Calculated properties

MACE-MPA-0 (machine-learned potential) predicts that W$_{3}$TaS$_{2}$Se$_{4}$Te$_{2}$ (space group P3m1, trigonal) (P3m1 chemical order, 8% hetero-pairs) (remark: doubtful: it includes the strain energy of another functional's geometry) has an energy relative to the P3m1 order with 0% unlike pairs of -0.561 meV/atom. optPBE-vdW gives Nb2SSeTe2 (space group P3m1) (P3m1 configuration, 20% heteroatomic pairs) (remark: doubtful: it includes the strain energy of another functional's geometry) an energy relative to the P3m1 order with 0% unlike pairs of -1.031 meV/atom. HSEsol gives Ta$_{3}$NbW$_{2}$C$_{3}$ (space group P3m1, trigonal) (P3m1 chemical order, 25% hetero-pairs) (remark: doubtful: it includes the strain energy of another functional's geometry) an energy relative to the P3m1 order with 0% unlike pairs of -16.64 meV/atom. LAK predicts that W3S2Se2Te2 (space group P3m1) (P3m1 order with 8% unlike pairs) (remark: doubtful: it includes the strain energy of another functional's geometry) has an energy relative to the P3m1 order with 0% unlike pairs of -10.80 meV/atom.